| Compound | System | Theory | Remark | Result |
|---|---|---|---|---|
| fluorinated monoclinic HfO2(001) with 7.6 × 10¹⁴ bridging F atoms/cm² | B atom (bonded to 4 H and B; 1.8 Å above the adsorbate-free surface's top heavy atom) of intact adsorbed B2H6, 0.95 nm⁻² coverage | r2SCAN on r2SCAN+rVV10 geometries | one of several forms of this termination; the surface is metastable, as it has a lower form; at best metastable, as a reacted form is lower | Bader charge of B (ground state) 1.83 e; Bader charge of B (with the core hole, counting its charge) -0.05 e; adsorbate's gain of Bader electrons with the core hole (which overstates the charge transfer) 0.14 |
| a-InGaZnO (In:Ga:Zn = 1:2:1) | Ga atom (bonded to 5 O at 1.84 to 2.04 Å), defect-free, melt-quenched sample 5 | HSE06 on r2SCAN geometries | such values missed their lab check; a learned potential made the glass | quadrupole coupling C_Q of ⁷¹Ga -16.3 MHz |
| hydroxylated monoclinic ZrO2(-111), with 4.5 bridging OH per nm² | surface Zr atom (bonded to 6 O, and to N of the adsorbate; 1.5 Å below the adsorbate-free surface's top heavy atom) beside the adsorbed product of the step O-Zr(NMe2)3* → O-Zr(NMe2)(NMeCH2)* + HNMe2 (earlier: Zr(NMe2)4 binds at O-H and loses NMe2 as HNMe2), coverage 0.75 per nm² | HSE06 ΔSCF on r2SCAN+rVV10 geometries | its lab check passed, but had no case like this; the product may have lower forms; less sure for a transition metal in a compound | core-level Zr 3d5/2 binding-energy shift (relative to the substrate's own line) -0.05 eV |
| CuAu-I ordered As2GaIn | Ga-site Re (ReGa), In and Ga in alternate (001) planes (the real alloy is mostly random), charge 0, atom: As with 1 Re at 2.40 Å, 1 Ga at 2.51 Å and 2 In at 2.65 Å, 2.4 Å from the defect | PBEsol ΔSCF on r2SCAN geometries | such values missed their lab check; one k-point can split like atoms by about 0.3 eV | core-level As 3d binding-energy shift (relative to the perfect crystal) -0.07 eV |